Task: estimate the HSE06 result for NbAu4Ag (P4/mmm).
Answer: density of states within about 0.4 eV of the Fermi energy 0.410 states/eV per atom

Q: What does r²SCAN+rVV10 give for Ru substituting for Fe in Fe3Ge (Pm-3m) (1 in 24)?
A: The density of states within about 0.4 eV of the Fermi energy is 0.493 states/eV per atom, the near-E_F spin polarization is -8.50 % and the largest atomic spin magnetic moment is 2.773 Bohr magnetons.

Q: What does r²SCAN give for rhombohedral PtTe (#166)?
A: The density of states within about 0.4 eV of the Fermi energy is 0.433 states/eV per atom.

Task: estimate the r²SCAN result for the neutral oxygen vacancy (site 4 of 4) in orthorhombic WTi2IrO8 (#35) (24 atoms per supercell).
Answer: density of states within about 0.4 eV of the Fermi energy 0.138 states/eV per atom

Task: estimate the r²SCAN+rVV10 result for a neutral platinum-on-cobalt antisite in cubic Co2PtTe4 (#227) (28 atoms per supercell).
Answer: density of states within about 0.4 eV of the Fermi energy 0.348 states/eV per atom

Task: estimate the HSE06 result for monoclinic MgNiSi3 (#12).
Answer: density of states within about 0.4 eV of the Fermi energy 0.194 states/eV per atom

Task: estimate the r²SCAN result for C substituting for N in Co8N (Fm-3m) (1 in 4).
Answer: density of states within about 0.4 eV of the Fermi energy 0.852 states/eV per atom, near-E_F spin polarization -65.97 %, total spin moment m_s of the cell 54.31 Bohr magnetons and largest atomic spin magnetic moment 2.111 Bohr magnetons

Q: What does r²SCAN give for orthorhombic YTiPd6 (#25)?
A: The density of states within about 0.4 eV of the Fermi energy is 0.461 states/eV per atom.

Task: estimate the WC result for a neutral lanthanum-on-aluminum antisite (next to 8 Al and 1 Fe) in triclinic LaFeAl11 (#2) (26 atoms per supercell).
Answer: density of states within about 0.4 eV of the Fermi energy 0.497 states/eV per atom

Q: What does PBEsol give for a gold-on-ruthenium substitution (site 5 of 11) in trigonal Ru11Rh3 (#156) (3.03% Au doping)?
A: The density of states within about 0.4 eV of the Fermi energy is 0.941 states/eV per atom.

Task: estimate the r²SCAN result for a rhenium-on-iron substitution (site 1 of 2) in hexagonal BaFeO3 (substitution level 1/6).
Answer: density of states within about 0.4 eV of the Fermi energy 0.207 states/eV per atom, near-E_F spin polarization -80.61 %, total spin moment m_s of the cell 19 Bohr magnetons and largest atomic spin magnetic moment 3.897 Bohr magnetons

Q: What does rVV10 give for 1T-TaS2 (#164)?
A: The density of states within about 0.4 eV of the Fermi energy is 0.486 states/eV per atom.